rev-vdW-DF2 run on CHCCHCH(O)CC adsorbed on the Rh(100) surface finished: d_min(C–Rh), adsorbate C to surface Rh = 2.00 Å, d_min(O–Rh), adsorbate O to surface Rh = 2.09 Å, longest C-C bond length in the adsorbate = 1.52 Å, length of the C–O bond in the adsorbed state = 1.46 Å